Rh3Rb2S4 (Fmmm, orthorhombic) was studied in r²SCAN, where its hole effective mass along the b axis equals 1.4 m0 and its m*h,a equals 1.6 m0.
Co2SnTa4Se12 (C2/m) was studied in r2SCAN+rVV10, where its intraband plasma frequency equals 1.12 eV, its root-mean-square Fermi velocity equals 3.05 ×10⁵ m/s, its ρ0λ product equals 143 ×10⁻¹⁶ Ω m², its ħω_p,min equals 0.26 eV, its largest intraband plasma frequency equals 1.90 eV and its product of bulk resistivity and mean free path (ρ0λ) along the optimal axis equals 52.3 ×10⁻¹⁶ Ω m².
AlRhCe (Pnma, orthorhombic) was studied in r²SCAN, where its V/N equals 19.8 Å3/atom.
NbTaGe2As2 (P4mm, tetragonal) was studied in r²SCAN, where its number of electrons in occupied 5d states per Ta atom equals 4.1, its occupied Ta 5d band center relative to the Fermi level equals -3.21 eV, its number of electrons in occupied 4d states per Nb atom equals 4.3, its occupied Nb 4d band center relative to the Fermi level equals -3.04 eV, its number of electrons in occupied 4s states per Ge atom equals 1.2 and its occupied Ge 4s band center relative to the Fermi level equals -9.74 eV.
LaSe2F (Cm) was studied in r²SCAN, where its V/N equals 23.0 Å3/atom.
Within r²SCAN, InAu3Mg2 (P4/mmm, tetragonal) is found to have a bulk modulus of 86 GPa.
Ru3ScY2 (Cmmm, orthorhombic) was studied in r²SCAN, where its interband contribution to ε2 at 3 eV equals 9.3 and its interband contribution to ε2 at 5 eV equals 10.
Mn2LaPN (Cmcm, orthorhombic) was studied in r²SCAN, where its worst-axis ρ0λ equals 84.9 ×10⁻¹⁶ Ω m².
Within r2SCAN+rVV10, AuKS (Cmcm, orthorhombic) is found to have an unsigned quadrupole coupling constant (QCC) of S of 20.3 MHz and a highest nuclear quadrupole resonance frequency of sulfur of 10.2 MHz.
Tin-119 Mössbauer spectra of SnAlPb2S5 (Cmc21, orthorhombic) was studied in r²SCAN, where its δ(Sn) relative to CaSnO3 or SnO2 equals 2.63 mm/s, its quadrupole splitting ΔEQ of Sn equals 0.14 mm/s, its electric field gradient (EFG) Vzz at tin nuclei equals -1.48 ×10²¹ V/m² and its EFG asymmetry parameter η at the Sn site equals 0.83.
Within r²SCAN, Cd2InPaO6 (R3) is found to have a number of electrons in occupied 6d states per Pa atom of 1.7, an occupied Pa 6d band center relative to the valence band maximum of -3.18 eV, a number of electrons in occupied 5f states per Pa atom of 1.5, an occupied Pa 5f band center relative to the valence band maximum of -1.68 eV, a number of electrons in occupied 2p states per O atom of 4.9 and an occupied O 2p band center relative to the valence band maximum of -1.94 eV.
Within r2SCAN+rVV10, antimony-121 Mössbauer spectra of plutonium antimonide (Fm-3m, cubic) is found to have a Sb isomer shift relative to InSb of 1.17 mm/s, a quadrupole coupling eQV_zz at the Sb site of 0.16 mm/s, an electric field gradient (EFG) Vzz at antimony nuclei of -0.36 ×10²¹ V/m² and an EFG asymmetry parameter η at the Sb site of 0.00.
Within r²SCAN, Cs2NpO2F4 (C2/m) is found to have an electron effective mass me* along the b direction of 16 m0.
Within r²SCAN, SnTi4ON2 (P-6m2, hexagonal) is found to have a calculated bandgap energy of 0.00 eV.
Within r²SCAN, IrHoF7 (P21, monoclinic) is found to have an electron effective mass of 37.00 m0.
CrMgSe2 (P4/mmm, tetragonal) was studied in r²SCAN, where its real part of the dielectric constant at a wavelength of 633 nm equals 2.8 and its ε″(633 nm) equals 0.62.